According to HISS, a Si dangling bond (backed by two Si and one O) with added CH3 near the interface of HfO2/SiO2 on Si(001) (at a depth of 0.5 Å in Si, measured from interface 4 between its lower (001) face and SiO2) (remark: one site in one model; the site was built around H, so may be tight; a lower structure may be missing; its depth differs with its charge; not checked against measurements) has a passivation reaction energy (negative if exothermic) exchanging atoms with graphite and H2 molecules (Fermi level at mid-gap of Si) of -2.49 eV and a reaction energy for passivation by CH4 with release of 1/2 H2 (EF at Si mid-gap, negative = exothermic) of -1.04 eV.